Computed values

ScTaO₄ in Pnc2 by r²SCAN => enthalpy of formation -3.47 eV per atom
Cu₂FeSe₃ in P6̄m2 by MACE-MPA-0 (machine-learned potential) (remark: not the ground state) => enthalpy of formation -0.05 eV per atom
PdAg₇ in Pmm2 by PBEsol => enthalpy of formation -0.02 eV per atom
ordered Sr₀.₅Ca₀.₅F₂ in P4/mmm by PBE => enthalpy of formation -3.92 eV per atom
Cs₃La₃Si₂I₄ in Cc by PET-OMat-S+D3(BJ) (machine-learned potential) => enthalpy of formation -0.99 eV per atom
CsBa₂AsCl₂ in P6̄m2 by PBEsol (remark: doubtful: it includes the strain energy of another functional's geometry) => enthalpy of formation -1.73 eV per atom
TaIr2NiSi4 in Pm by r²SCAN (remark: doubtful: it includes the strain energy of another functional's geometry) => enthalpy of formation -0.30 eV per atom
Na₂H₂SbBr in Pm by PBE => enthalpy of formation -0.47 eV per atom
Mn3SbF12 in Im-3m by PBE+U => enthalpy of formation -2.80 eV per atom
Nb₂S₅ in Pbam by LDA (remark: doubtful: it includes the strain energy of another functional's geometry) => enthalpy of formation -0.69 eV per atom
CoAgNi in P3m1 by PBEsol (remark: doubtful) => enthalpy of formation 0.28 eV per atom
ScGe₂SbTe₅ in P3m1 by rVV10 => enthalpy of formation -0.40 eV per atom
CdHfNSb in P3m1 by PET-OMat-S (machine-learned potential) => enthalpy of formation -0.01 eV per atom
InAl₂BAs₄ in P3m1 by PBE => enthalpy of formation -0.09 eV per atom
CdPb₃S₂Te₂ in Cmm2 by SevenNet-0 (machine-learned potential) => enthalpy of formation -0.43 eV per atom
Ga7InAs8 in Pm by PBEsol => enthalpy of formation -0.29 eV per atom
InGaBi2 in P-4m2 by vdW-DF-cx => enthalpy of formation 0.01 eV per atom
Cd4BeTe5 in R3m by AM05 (remark: doubtful: it includes the strain energy of another functional's geometry) => enthalpy of formation -0.33 eV per atom
Eu7Tl3C2 in Cmmm by PBE+U => enthalpy of formation 0.01 eV per atom
MnFeSi in P6₃/mmc by MACE-MPA-0 (machine-learned potential) => enthalpy of formation -0.35 eV per atom
Cu₂Mn₂AsPb in P4mm by PBEsol => enthalpy of formation 0.23 eV per atom
ordered Zr₀.₅Hf₀.₅O₂ in Pmmn by PBE (remark: doubtful: it includes the strain energy of another functional's geometry) => enthalpy of formation -3.49 eV per atom
YbTlSSe in R3m by MACE-MPA-0 (machine-learned potential) => enthalpy of formation -1.09 eV per atom
Ca2ZrTiO6 in I4/m by PBEsol => enthalpy of formation -3.28 eV per atom
Li₂AgBi in Fm3̄m by PBEsol => enthalpy of formation -0.35 eV per atom
GeSi₂N₄ in R3m by r²SCAN (remark: doubtful: it includes the strain energy of another functional's geometry) => enthalpy of formation -0.71 eV per atom
CsCo2NbO6 in Pmn21 by PBE+U => enthalpy of formation -1.93 eV per atom
KScNb₂O₆ in I4̄2m by SevenNet-0 (machine-learned potential) => enthalpy of formation -2.53 eV per atom
Fe₂CrCGe in Cmcm by PBE => enthalpy of formation 0.01 eV per atom
Cr2PI in Pmn21 by LDA (remark: doubtful: it includes the strain energy of another functional's geometry) => enthalpy of formation 0.00 eV per atom
MgGeO₃ in R32 by PBE => enthalpy of formation -2.08 eV per atom; vs expt.: MgGeO3 (phase not stated): formation enthalpy -1208.3 kJ/mol (298 K)
In₂GaP₃ in P3m1 by MACE-MPA-0 (machine-learned potential) => enthalpy of formation -0.27 eV per atom